{"formula": "Ba4Sb2O", "sg": "I4mm, no. 107", "xc": "r2SCAN+rVV10", "root mean square atomic displacement (Ba, ∥ c, 298 K) [Å]": 0.121, "rms displacement of Ba perpendicular to c at 298 K [Å]": 0.118, "root mean square atomic displacement (Sb, ∥ c, 298 K) [Å]": 0.101, "rms displacement of Sb perpendicular to c at 298 K [Å]": 0.112, "root mean square atomic displacement (O, ∥ c, 298 K) [Å]": 0.152, "rms displacement of O perpendicular to c at 298 K [Å]": 0.100}
{"formula": "SrMgGe2O6", "sg": "C2/c, no. 15", "xc": "r²SCAN", "Sr a-axis RMS displacement at 298 K [Å]": 0.095, "u_rms(Sr) along b at 298 K [Å]": 0.072, "root mean square atomic displacement (Sr, ∥ c, 298 K) [Å]": 0.081, "Mg a-axis RMS displacement at 298 K [Å]": 0.080, "u_rms(Mg) along b at 298 K [Å]": 0.078, "root mean square atomic displacement (Mg, ∥ c, 298 K) [Å]": 0.072}
{"formula": "Li2PdP2O7", "sg": "Imma, no. 74", "xc": "r²SCAN", "Li a-axis RMS displacement at 298 K [Å]": 0.136, "u_rms(Li) along b at 298 K [Å]": 0.113, "root mean square atomic displacement (Li, ∥ c, 298 K) [Å]": 0.160, "Pd a-axis RMS displacement at 298 K [Å]": 0.106, "u_rms(Pd) along b at 298 K [Å]": 0.080, "root mean square atomic displacement (Pd, ∥ c, 298 K) [Å]": 0.112}
{"formula": "BaGdFe2O5", "sg": "Pmma, no. 51", "xc": "r2SCAN+U", "Ba a-axis RMS displacement at 298 K [Å]": 0.085, "u_rms(Ba) along b at 298 K [Å]": 0.084, "root mean square atomic displacement (Ba, ∥ c, 298 K) [Å]": 0.102, "Gd a-axis RMS displacement at 298 K [Å]": 0.074, "u_rms(Gd) along b at 298 K [Å]": 0.069, "root mean square atomic displacement (Gd, ∥ c, 298 K) [Å]": 0.076}
{"formula": "BaH2", "sg": "Pnma", "xc": "r²SCAN", "Ba a-axis RMS displacement at 298 K [Å]": 0.111, "u_rms(Ba) along b at 298 K [Å]": 0.105, "root mean square atomic displacement (Ba, ∥ c, 298 K) [Å]": 0.108, "H a-axis RMS displacement at 298 K [Å]": 0.186, "u_rms(H) along b at 298 K [Å]": 0.181, "root mean square atomic displacement (H, ∥ c, 298 K) [Å]": 0.182}
{"formula": "Gd3GaO6", "sg": "Cmc21, no. 36", "xc": "r²SCAN", "O a-axis RMS displacement at 298 K [Å]": 0.082, "u_rms(O) along b at 298 K [Å]": 0.079, "root mean square atomic displacement (O, ∥ c, 298 K) [Å]": 0.076}
{"formula": "melilite-type Dy2Be2GeO7", "xc": "r²SCAN", "root mean square atomic displacement (O, ∥ c, 298 K) [Å]": 0.069, "rms displacement of O perpendicular to c at 298 K [Å]": 0.076}
{"formula": "Pt2SeS3", "sg": "C2/m", "xc": "r2SCAN+rVV10", "S a-axis RMS displacement at 298 K [Å]": 0.092, "u_rms(S) along b at 298 K [Å]": 0.076, "root mean square atomic displacement (S, ∥ c, 298 K) [Å]": 0.080}
{"formula": "Na2Cd(SO4)2·4H2O", "sg": "P21/c", "xc": "r²SCAN", "H a-axis RMS displacement at 298 K [Å]": 0.178, "u_rms(H) along b at 298 K [Å]": 0.193, "root mean square atomic displacement (H, ∥ c, 298 K) [Å]": 0.176, "S a-axis RMS displacement at 298 K [Å]": 0.102, "u_rms(S) along b at 298 K [Å]": 0.111, "root mean square atomic displacement (S, ∥ c, 298 K) [Å]": 0.107}
{"formula": "KBO2", "sg": "R-3c, no. 167", "xc": "r²SCAN", "root mean square atomic displacement (K, ∥ c, 298 K) [Å]": 0.139, "rms displacement of K perpendicular to c at 298 K [Å]": 0.125, "root mean square atomic displacement (B, ∥ c, 298 K) [Å]": 0.138, "rms displacement of B perpendicular to c at 298 K [Å]": 0.099, "root mean square atomic displacement (O, ∥ c, 298 K) [Å]": 0.174, "rms displacement of O perpendicular to c at 298 K [Å]": 0.105}
{"formula": "Fe3Al2Si4", "sg": "Cmcm, no. 63", "xc": "r²SCAN", "Si a-axis RMS displacement at 298 K [Å]": 0.060, "u_rms(Si) along b at 298 K [Å]": 0.063, "root mean square atomic displacement (Si, ∥ c, 298 K) [Å]": 0.077}
{"formula": "AlSiO3(OH) phase Egg", "xc": "r²SCAN", "Si a-axis RMS displacement at 298 K [Å]": 0.058, "u_rms(Si) along b at 298 K [Å]": 0.058, "root mean square atomic displacement (Si, ∥ c, 298 K) [Å]": 0.049, "O a-axis RMS displacement at 298 K [Å]": 0.063, "u_rms(O) along b at 298 K [Å]": 0.062, "root mean square atomic displacement (O, ∥ c, 298 K) [Å]": 0.056}
{"formula": "CaNi2Fe(PO4)3", "sg": "Imma, no. 74", "xc": "r2SCAN+U", "Fe a-axis RMS displacement at 298 K [Å]": 0.056, "u_rms(Fe) along b at 298 K [Å]": 0.072, "root mean square atomic displacement (Fe, ∥ c, 298 K) [Å]": 0.067, "P a-axis RMS displacement at 298 K [Å]": 0.066, "u_rms(P) along b at 298 K [Å]": 0.061, "root mean square atomic displacement (P, ∥ c, 298 K) [Å]": 0.061}
{"formula": "Nd2CoPtO6", "sg": "P21/c, no. 14", "xc": "r2SCAN+U", "Pt a-axis RMS displacement at 298 K [Å]": 0.057, "u_rms(Pt) along b at 298 K [Å]": 0.055, "root mean square atomic displacement (Pt, ∥ c, 298 K) [Å]": 0.056, "O a-axis RMS displacement at 298 K [Å]": 0.082, "u_rms(O) along b at 298 K [Å]": 0.081, "root mean square atomic displacement (O, ∥ c, 298 K) [Å]": 0.083}
{"formula": "LiInW2O8", "sg": "C2/c, no. 15", "xc": "r²SCAN", "W a-axis RMS displacement at 298 K [Å]": 0.071, "u_rms(W) along b at 298 K [Å]": 0.070, "root mean square atomic displacement (W, ∥ c, 298 K) [Å]": 0.061, "O a-axis RMS displacement at 298 K [Å]": 0.084, "u_rms(O) along b at 298 K [Å]": 0.090, "root mean square atomic displacement (O, ∥ c, 298 K) [Å]": 0.084}
{"formula": "Cu2In2O5", "sg": "Pna21, no. 33", "xc": "r²SCAN", "O a-axis RMS displacement at 298 K [Å]": 0.074, "u_rms(O) along b at 298 K [Å]": 0.083, "root mean square atomic displacement (O, ∥ c, 298 K) [Å]": 0.073}
{"formula": "GaGeSb", "sg": "P-3m1, no. 164", "xc": "r2SCAN+rVV10", "root mean square atomic displacement (Ga, ∥ c, 298 K) [Å]": 0.110, "rms displacement of Ga perpendicular to c at 298 K [Å]": 0.121, "root mean square atomic displacement (Ge, ∥ c, 298 K) [Å]": 0.109, "rms displacement of Ge perpendicular to c at 298 K [Å]": 0.103, "root mean square atomic displacement (Sb, ∥ c, 298 K) [Å]": 0.108, "rms displacement of Sb perpendicular to c at 298 K [Å]": 0.112}
{"formula": "Ag2Nb4O11", "sg": "Cc", "xc": "r²SCAN", "O a-axis RMS displacement at 298 K [Å]": 0.097, "u_rms(O) along b at 298 K [Å]": 0.088, "root mean square atomic displacement (O, ∥ c, 298 K) [Å]": 0.094}
{"formula": "Sr5Si2N6", "sg": "C2/c", "xc": "r²SCAN", "N a-axis RMS displacement at 298 K [Å]": 0.096, "u_rms(N) along b at 298 K [Å]": 0.093, "root mean square atomic displacement (N, ∥ c, 298 K) [Å]": 0.082}
{"formula": "Ca2TeO5", "sg": "C2/c, no. 15", "xc": "r²SCAN", "Ca a-axis RMS displacement at 298 K [Å]": 0.080, "u_rms(Ca) along b at 298 K [Å]": 0.078, "root mean square atomic displacement (Ca, ∥ c, 298 K) [Å]": 0.080, "Te a-axis RMS displacement at 298 K [Å]": 0.057, "u_rms(Te) along b at 298 K [Å]": 0.055, "root mean square atomic displacement (Te, ∥ c, 298 K) [Å]": 0.052}
{"formula": "NaBa3RuO6", "sg": "R-3c, no. 167", "xc": "r²SCAN", "root mean square atomic displacement (Na, ∥ c, 298 K) [Å]": 0.086, "rms displacement of Na perpendicular to c at 298 K [Å]": 0.108, "root mean square atomic displacement (Ba, ∥ c, 298 K) [Å]": 0.084, "rms displacement of Ba perpendicular to c at 298 K [Å]": 0.082, "root mean square atomic displacement (Ru, ∥ c, 298 K) [Å]": 0.063, "rms displacement of Ru perpendicular to c at 298 K [Å]": 0.062}
{"formula": "EuDy2S4", "sg": "Pnma, no. 62", "xc": "r²SCAN", "S a-axis RMS displacement at 298 K [Å]": 0.099, "u_rms(S) along b at 298 K [Å]": 0.087, "root mean square atomic displacement (S, ∥ c, 298 K) [Å]": 0.092}
{"formula": "Ru2Al3", "sg": "I4/mmm, no. 139", "xc": "r²SCAN", "root mean square atomic displacement (Ru, ∥ c, 298 K) [Å]": 0.062, "rms displacement of Ru perpendicular to c at 298 K [Å]": 0.053, "root mean square atomic displacement (Al, ∥ c, 298 K) [Å]": 0.066, "rms displacement of Al perpendicular to c at 298 K [Å]": 0.068}
{"formula": "Li2CdSiO4", "sg": "Pmn21, no. 31", "xc": "r²SCAN", "Si a-axis RMS displacement at 298 K [Å]": 0.067, "u_rms(Si) along b at 298 K [Å]": 0.074, "root mean square atomic displacement (Si, ∥ c, 298 K) [Å]": 0.074, "O a-axis RMS displacement at 298 K [Å]": 0.085, "u_rms(O) along b at 298 K [Å]": 0.090, "root mean square atomic displacement (O, ∥ c, 298 K) [Å]": 0.090}
{"formula": "Au3ScO6", "sg": "P-1, no. 2", "xc": "r²SCAN", "Au a-axis RMS displacement at 298 K [Å]": 0.075, "u_rms(Au) along b at 298 K [Å]": 0.067, "root mean square atomic displacement (Au, ∥ c, 298 K) [Å]": 0.066, "Sc a-axis RMS displacement at 298 K [Å]": 0.090, "u_rms(Sc) along b at 298 K [Å]": 0.074, "root mean square atomic displacement (Sc, ∥ c, 298 K) [Å]": 0.074}
{"formula": "CeScO3", "sg": "Pnma, no. 62", "xc": "r2SCAN+U", "O a-axis RMS displacement at 298 K [Å]": 0.084, "u_rms(O) along b at 298 K [Å]": 0.090, "root mean square atomic displacement (O, ∥ c, 298 K) [Å]": 0.084}
{"formula": "BaMgMnS3", "sg": "Cmcm, no. 63", "xc": "r²SCAN", "Mn a-axis RMS displacement at 298 K [Å]": 0.091, "u_rms(Mn) along b at 298 K [Å]": 0.101, "root mean square atomic displacement (Mn, ∥ c, 298 K) [Å]": 0.107, "S a-axis RMS displacement at 298 K [Å]": 0.101, "u_rms(S) along b at 298 K [Å]": 0.104, "root mean square atomic displacement (S, ∥ c, 298 K) [Å]": 0.100}
{"formula": "SrAl2GeO6", "sg": "C2/c, no. 15", "xc": "r²SCAN", "Sr a-axis RMS displacement at 298 K [Å]": 0.119, "u_rms(Sr) along b at 298 K [Å]": 0.111, "root mean square atomic displacement (Sr, ∥ c, 298 K) [Å]": 0.084, "Al a-axis RMS displacement at 298 K [Å]": 0.084, "u_rms(Al) along b at 298 K [Å]": 0.084, "root mean square atomic displacement (Al, ∥ c, 298 K) [Å]": 0.074}
{"formula": "Sc3In3HfSe8", "sg": "R-3m, no. 166", "xc": "r2SCAN+rVV10", "root mean square atomic displacement (Se, ∥ c, 298 K) [Å]": 0.104, "rms displacement of Se perpendicular to c at 298 K [Å]": 0.093}
{"formula": "BaSn2S3", "sg": "P21/m, no. 11", "xc": "r2SCAN+rVV10", "S a-axis RMS displacement at 298 K [Å]": 0.111, "u_rms(S) along b at 298 K [Å]": 0.124, "root mean square atomic displacement (S, ∥ c, 298 K) [Å]": 0.114}
{"formula": "γ-MoC", "xc": "r²SCAN", "root mean square atomic displacement (Mo, ∥ c, 298 K) [Å]": 0.036, "rms displacement of Mo perpendicular to c at 298 K [Å]": 0.039, "root mean square atomic displacement (C, ∥ c, 298 K) [Å]": 0.055, "rms displacement of C perpendicular to c at 298 K [Å]": 0.057}
{"formula": "Sr2CuGaO3S", "sg": "P4/nmm, no. 129", "xc": "r²SCAN", "root mean square atomic displacement (O, ∥ c, 298 K) [Å]": 0.090, "rms displacement of O perpendicular to c at 298 K [Å]": 0.086, "root mean square atomic displacement (S, ∥ c, 298 K) [Å]": 0.090, "rms displacement of S perpendicular to c at 298 K [Å]": 0.083}